First-principles data

Calculations on PbCd$_{3}$Se$_{2}$Te$_{2}$ in Amm2 with HSE06 hybrid DFT yield a volume of 32.8 Å³ per atom.
Calculations on a (100)-oriented SrIrGe$_{3}$ surface in I4mm (t$_{film}$ = 13.3 Å) with DFT-LDA (remark: doubtful: it includes the strain energy of another functional's geometry) yield a γ$_{surf}$ of 1.10 J/m2.
Calculations on a 2D sheet of TlCrO$_{2}$Cl$_{2}$ in Pmm2 (number of layers: 2) with rVV10 yield a maximum spin magnetic moment on a single atom of 2.518 μ_B.
Calculations on a (100)-oriented NiSn$_{4}$ surface in P4/nbm (t$_{film}$ = 6.3 Å) with DFT (PBEsol) (remark: doubtful) yield an electronic density of states near the Fermi level (within about 0.2 eV) of 0.257 states/eV per atom.